Si, substitutional chlorine dopant, charge 0, spin 1/2, about C1 symmetry, nucleus: Si with 3 Si at 2.31 Å, 4.35 Å from the atom with the most spin | hybrid DFT (HSE06) (remark: may be spin-contaminated; rough, as it's sensitive to the k-mesh; the isotropic part lacks core polarization) | smallest-magnitude principal value of the ²⁹Si hyperfine tensor 66.3 MHz | ²⁹Si principal hyperfine coupling constant (intermediate in magnitude) 67.0 MHz | ²⁹Si principal hyperfine coupling constant of largest magnitude 200 MHz
4H-SiC, magnesium–phosphorus defect pair (Mg_Si–P_C), 4H polytype, charge 0, spin 1/2, on the quasi-cubic site of C and the quasi-cubic site of Si, about Cs symmetry, nucleus: Si with 4 C at 1.87 to 1.91 Å, 1.88 Å from the atom with the most spin | hybrid DFT (HSE06) (remark: the isotropic part lacks core polarization) | smallest-magnitude principal value of the ²⁹Si hyperfine tensor 24.0 MHz | ²⁹Si principal hyperfine coupling constant (intermediate in magnitude) 26.4 MHz | ²⁹Si principal hyperfine coupling constant of largest magnitude 27.4 MHz
hexagonal La2O3, silicon–vacancy defect pair (Si_La–V_O), charge +2, spin 1/2, on the O site with 6 La at a mean 2.73 Å, about Cs symmetry, nucleus: Si with 4 O at 1.65 to 1.68 Å, part of the defect, 6.0 Å from the atom with the most spin | hybrid DFT (HSE06) (remark: the isotropic part lacks core polarization) | smallest-magnitude principal value of the ²⁹Si hyperfine tensor 0.64 MHz | ²⁹Si principal hyperfine coupling constant (intermediate in magnitude) 1.25 MHz | ²⁹Si principal hyperfine coupling constant of largest magnitude 1.30 MHz
ZrSiO4 (I41/amd), vacancy–vacancy defect pair (V_O–V_O), charge +1, spin 1/2, about C2v symmetry, nucleus: Si with 2 O at 1.65 Å, with the most spin | hybrid DFT (HSE06) (remark: the isotropic part lacks core polarization) | smallest-magnitude principal value of the ²⁹Si hyperfine tensor -0.33 MHz | ²⁹Si principal hyperfine coupling constant (intermediate in magnitude) 95.2 MHz | ²⁹Si principal hyperfine coupling constant of largest magnitude 104 MHz
low quartz (SiO2), tin–lithium defect pair (Sn_Si–Li_i), charge 0, spin 1/2, about C1 symmetry, nucleus: Si with 4 O at 1.59 to 1.62 Å, 3.22 Å from the atom with the most spin | hybrid DFT (HSE06) (remark: the isotropic part lacks core polarization) | smallest-magnitude principal value of the ²⁹Si hyperfine tensor -4.24 MHz | ²⁹Si principal hyperfine coupling constant (intermediate in magnitude) -4.49 MHz | ²⁹Si principal hyperfine coupling constant of largest magnitude -8.40 MHz